DFT results

We ran HSE06+D3 on ZrTiS6 (Pm) and found that its average nearest-neighbor distance around Zr (CN = 8) is 2.605 Å and its average nearest-neighbor distance around Ti (CN = 8) is 2.528 Å. We ran DFT (PBEsol) on orthorhombic La2LuZr3Ga4 (C222, orthorhombic) and found that its average nearest-neighbor distance around Zr (CN = 8) is 2.953 Å. When monoclinic HfZrSn2O8 (C2, monoclinic) is calculated with r2SCAN meta-GGA, the average nearest-neighbor distance around Zr (CN = 8) is 2.236 Å and the average nearest-neighbor distance around Hf (CN = 8) is 2.225 Å. When orthorhombic Zr2Ta3Al (Cmmm, orthorhombic) is calculated with r2SCAN meta-GGA, the average nearest-neighbor distance around Zr (CN = 8) is 2.955 Å.